DFT results

Task: estimate the LAK on r²SCAN geometries result for a Zn atom (bonded to 5 O and 1 H; to 5 O without the defect; 1.75 Å from the defect) at an O vacancy holding two H (charge 0; as two H on metals; the missing O was bonded to 1 In, 1 Ga and 1 Zn; nearest metals Zn at 2.1 Å, In at 2.1 Å, Zn at 2.7 Å, Ga at 3.0 Å and Ga at 3.1 Å) in InGaZnO<sub>4</sub> (amorphous, quench rate = 3 K/ps) (remark: such values missed their lab check; a learned potential made the glass).
Answer: quadrupole coupling C_Q of ⁶⁷Zn -17.1 MHz